DFT results

* Hf(OH)₄(H₂O)₂ + C₅H₂F₆O₂ = Hf(C₅HF₆O₂)(OH)₃(H₂O) + 2 H₂O (aqueous), ligand, in any protonation state: hexafluoroacetylacetonate: LC-ωPBE-D3(BJ)/SMD//B3LYP-D4 with no outer waters (remark: not checked against measurements, and ωB97M-V/SMD's mean absolute error on binding constants is 9.3 log units) decadic logarithm of K_eq at 25 °C 10.8
* an O vacancy near the interface of amorphous HfO2 on amorphous SiO2 (model 2), 2.6 Å into the amorphous HfO2 from interface 1, total charge 0, reaction: the O vacancy + H2 → 2 H on its cations: RPBE (remark: one path at one site in one model; not checked against measurements) forward barrier height 0.56 eV
* c-Si, Liᵢ-Zn_{Si} associate, charge 0, spin 1/2, about C1 symmetry, nucleus: Si with 4 Si at 2.36 to 2.37 Å, 7.69 Å from the atom with the most spin: r²SCAN on HSE06 geometries (remark: probably depends on the cell's size; the isotropic part lacks core polarization) isotropic hyperfine interaction with the ²⁹Si nucleus -9.05 MHz, anisotropic ²⁹Si hyperfine constant b (A∥ = a + 2b) -3.13 MHz
* freestanding (111)-oriented film of R3-phase HfO₂ (5 cation layers thick), indexed on a 5.1 × 5.1 × 5.1 Å cell, with 2 × (O replaced by 2 F) on each face per 44 Å² cell, faces named by its polarization as cut: r²SCAN+rVV10 (remark: not checked against measurements; the film left that phase as it relaxed, and what it became depends on the search; the k-mesh can miss a band edge) ionization potential (IP) on the positive-polarization side 9.46 eV, ionization energy of the negative polar surface 9.46 eV, electron affinity E_vac − E_C on the side with positive bound polarization charge 4.03 eV, electron affinity χ of the negatively poled surface 4.03 eV, calculated energy band gap (counting any surface states) 5.4 eV
* amorphous SiO2 with 4.1 OH per nm², band of the O-H stretch of hydrogen-bonded OH bonded to Mo and Si (one mode per cell) at the reacting site before the step O-H* + O-MoOCl3* → (O)2MoOCl2* + HCl (earlier: MoOCl4 binds at O-H and loses Cl as HCl), 1.5 nm² cell: r²SCAN+rVV10 (remark: one small patch, and a learned potential made the glass) mean internuclear distance r of the bonds taking part in the stretch 0.978 Å, bond-parallel Cartesian force constant k_∥ between the two bonded atoms 41.4 eV/Å², H···O hydrogen-bond length 1.85 Å
* RhSi (space group Pnma), Sb migration by the vacancy mechanism, on Si's site, paired with a vacancy of Si, axes b < a < c: optB86b-vdW on r²SCAN geometries (remark: the same calculation in r2SCAN missed its lab check) activation energy for diffusion with a frozen-in vacancy concentration 1.11 eV
* Br/Ir(100) with 3.4 Br atoms nm⁻² adsorbed on the originally clean surface, reaction Br(g) → Br(surface), 1.18 nm² surface cell: RPBE//r²SCAN+rVV10 (remark: r2SCAN+rVV10 missed its lab check) cumulative average reaction energy up to this coverage, starting from zero -2.60 eV
* symmetrically dimerized bare diamond(100)(2×1) surface, C atom (in C2H3O2; bonded to 2 O and C, and to C of the surface) of reacted acetic acid (split into C2H3O2 (on C) and H (on C)), surface coverage 0.99 nm⁻²: r²SCAN ΔSCF on r²SCAN+rVV10 geometries (remark: other products may be lower) C 1s BE (vs. E_vac of the adsorbate-free surface, one-point calibration to experiment) 293.17 eV, ΔBE(C 1s) vs. the substrate peak 2.22 eV, ΔBE_initial(C 1s) vs. substrate peak 1.69 eV, ΔBE_final(C 1s) vs. substrate peak 0.53 eV
* ordered Hf₀.₅Zr₀.₅O₂ (space group Cmmm, #65), Be_{Hf}: r²SCAN (remark: this charge state isn't settled) distance between Be and its nearest neighbor O in the +2 charge state 1.59 Å, Be off-site displacement, q = +2 0.85 Å, distance between Be and its nearest neighbor O in the +1 charge state 1.57 Å, Be off-site displacement, q = +1 1.16 Å
* NiCl₂* → NiCl* + Cl* on Al/Ni-terminated NiAl(110) with 7.5 Cl per nm² already adsorbed, surface cell area 0.94 nm²: optB88-vdW//rev-vdW-DF2 (remark: the same calculation in rev-vdW-DF2 missed its lab check on clean surfaces' barriers; an adsorbed state may be short-lived; the saddle has no imaginary mode on a rigid slab; the layer rearranges into a higher form than its reference, and a lower one may exist) E_TS − E_IS, with the adsorbed reactant as initial state 0.30 eV
* TiO₂ termination of the clean tetragonal SrTiO₃(001) surface, etch step *TiF3 + HF(g) → *TiF3-F + H (on 1 O), where F is shared with Ti, Sr and Sr (HF splitting its H-F bond; once the site has reacted with 3 HF), 1.21 nm² surface cell: HSE06-D3(BJ)//r²SCAN+rVV10 (remark: not checked against measurements) energy of adsorption before the reaction step (negative if bound) -0.91 eV
* Ta3N5 (space group Cmcm), interstitial Pd, with chemical potentials relative to the elements of -0.16 eV for Pd: r²SCAN with HSE06 band edges (remark: a lower state may be missing; not checked against measurements) E_form at the VBM (q = +4) -1.11 eV, E_form at the VBM (q = +3) -0.76 eV, E_form at the VBM (q = +2) -1.19 eV, E_form at the VBM (q = +1) 0.13 eV, E_form at the VBM (q = 0) 1.46 eV, midgap formation energy 1.08 eV
* amorphous Ga₂O₃, O atom (bonded to 3 Ga; 3.21 Å from the defect) at an O vacancy (charge +2; the missing O was bonded to 3 Ga; nearest metals Ga at 1.6 Å, Ga at 2.1 Å, Ga at 2.2 Å, Ga at 3.1 Å and Ga at 3.3 Å): LAK on r²SCAN geometries (remark: such values missed their lab check; a learned potential made the glass; includes a lasting rearrangement of the glass) NQCC C_Q for ¹⁷O 5.24 MHz
* clean Ge(111)-2×2 with adatoms, reaction AsH2C(CH3)3(g) → AsHC(CH3)3* + H* (dissociative adsorption; AsHC(CH3)3 goes to the Ge rest atom and H to the Ge adatom) at an adatom and the nearest rest atom (bare Ge and bare Ge), 1.66 nm² cell: transition-state theory on HSE06-D3(BJ)//r²SCAN+rVV10 (remark: r2SCAN+rVV10 missed its lab check on barriers) log10 of the rate constant in s⁻¹ from the adsorbed state at 300 °C 11.1, log10 of the rate constant in s⁻¹ from the adsorbed state at 400 °C 11.3, log10 of the rate constant in s⁻¹ from the adsorbed state at 500 °C 11.4
* gas-phase dissociative ionization e⁻ + Hf(NMe2)3(NSi2H6) → Hf(NMe2)3 + NSi2H6⁺ (rearranged) + 2 e⁻: PBE0-D3(BJ)//ωB97X-D3(BJ) (remark: not checked against measurements) thermochemical reaction threshold ΔE(0 K) 10.87 eV
* intermetallic Al₃Ir (space group P6₃/mmc, #194), freestanding (0001) thin film (t = 0.39 nm), atomic layers: 3, termination: Al on Al/Ir (both surfaces), as-cut outer layer spacing: 1.32 Å, temperature: 300 K, current direction: [1-100]: r²SCAN (remark: not checked against measurements; magnetic here, unlike the bulk, perhaps spuriously; another spin state competes) ballistic conductance per unit width at E − E_F = -0.2 eV 2.25 G₀/nm, ballistic conductance per unit width at E − E_F = -0.1 eV 2.80 G₀/nm, ballistic conductance per unit width at E − E_F = +0.1 eV 2.58 G₀/nm, ballistic conductance per unit width at E − E_F = +0.2 eV 2.47 G₀/nm